r2SCAN on HSE06 geometries gives Ge on Si's site next to O on N's site in beta-Si3N4 in P63/m (charge 0, spin 1/2, on the N site with 3 Si at a mean 1.73 Å, about Cs symmetry, nucleus: N with 3 Si at 1.74 Å, 3.76 Å from the atom with the most spin) (remark: this charge is never the stable one) a CQ(¹⁴N) of -2.33 MHz and a local spin population from Voronoi analysis of 0.021 electrons.

r2SCAN on HSE06 geometries predicts that a vacant nitrogen site in wurtzite AlN in No. 186 (charge -2, spin 1/2, about Cs symmetry, nucleus: N with 4 Al at 1.85 to 2.04 Å, 2.04 Å from the atom with the most spin) has a CQ(¹⁴N) of 0.34 MHz and a local spin population from Voronoi analysis of 0.059 electrons.

HSE06 predicts that a gallium antisite on the nitrogen site in wurtzite GaN in No. 186 (charge 0, spin 1, about C3v symmetry, nucleus: N with 4 Ga at 1.92 to 1.97 Å, 3.39 Å from the atom with the most spin, mean of 3 alike) (remark: the sign means little, as η is near 1) has a CQ(¹⁴N) of 0.53 MHz and a η of 0.99.

r2SCAN on HSE06 geometries gives the hydrogen–aluminum complex (H_i–Al_Si) in orthorhombic N2 O1 Si2 in No. 36 (charge +1, spin 1/2, about C1 symmetry, nucleus: N with 3 Si at 1.72 to 1.76 Å, 2.76 Å from the atom with the most spin) a CQ(¹⁴N) of -1.86 MHz and a local spin population from Voronoi analysis of 0.056 electrons.